Calculated properties

- Ba2Sr2Ni8V7MoO32 [No. 1]: r²SCANh r2SCANh band gap 1.42 eV, E_g,dir − E_g (r2SCANh) 0.00 eV
- Mg3NiV4P16O48 [No. 3]: r²SCANh r2SCANh band gap 1.97 eV